DFT results

BaV2CoO8(10-10) surface (space group P-3, trigonal), film thickness 8.9 Å
functional: r²SCAN
ionization potential: 7.5 eV

ordered VCoSi0.75Ge0.25 (space group P-43m, cubic)
functional: SCAN
remark: doubtful: it includes the strain energy of another functional's geometry
E_form: -0.6 eV per atom

Rb2NiBr5 (space group I4mm, tetragonal)
functional: MACE-MPA-0 (machine-learned potential)
isotropic shear modulus μ (Hill approximation): 4.60 GPa
VRH Young's modulus: 11.77 GPa
C11: 14.94 GPa
C12: 5.00 GPa
C13: 6.27 GPa
C33: 14.82 GPa

RbK2H2F (space group I4/mmm, tetragonal), neutral rubidium-on-potassium antisite defect, 30-atom simulation cell, with respect to the elemental phases
functional: HSE
remark: doubtful: it includes the strain energy of another functional's geometry
energy of formation: 0.1 eV

barium bismuth oxide (space group R3, rhombohedral), tin atom occupying a bismuth lattice site (site 2 of 2), on 1 of 8 sublattice sites
functional: TPSSh
theoretical maximum gap around the Fermi energy: 1.279 eV
theoretical HOMO-LUMO gap: 0.978 eV
M_tot per cell: 1 Bohr magnetons
maximum local spin moment: 0.157 Bohr magnetons

ScBi3Se6(010) surface (space group P2_1/m, monoclinic), film thickness 4.0 Å
functional: HSE
conduction band minimum below the vacuum level: 4.0 eV

MnFe2Al (space group I4/mmm, tetragonal), iridium atom occupying an iron lattice site, on 1 of 16 sublattice sites
functional: PBEsol+DMFT
largest local d moment surviving at long times in the paramagnet: 2.420 Bohr magnetons
max. instantaneous d moment: 2.851 Bohr magnetons

Co7B3 (space group P63mc)
functional: GGA-PBEsol
near-Fermi-level density of states (DOS, window half-width ≈ 0.4 eV): 1.007 states/eV per atom
spin polarization around the Fermi energy: -54.45 %
maximum local spin moment: 1.181 Bohr magnetons

Sb4Te3 (space group R-3m, rhombohedral), magnesium atom occupying an antimony lattice site (6-fold site), on 1 of 16 sublattice sites
functional: mBEEF
theoretical HOMO-LUMO gap: 0.000 eV

ordered GaTe0.5S0.5 (space group Cm, monoclinic), silicon atom occupying a gallium lattice site (site 1 of 6), on 1 of 18 sublattice sites
functional: PET-OMat-S+D3(BJ) (machine-learned potential)
energy of substitution: 0.7 eV

Ir2Cu3Al5 (space group C2/m, monoclinic)
functional: r²SCAN
average distance d_avg from Ir to the 12 nearest atoms: 2.647 angstrom

TaNbMoP3(010) surface (space group Cm, monoclinic), film thickness 4.9 Å
functional: HSE
WF: 4.4 eV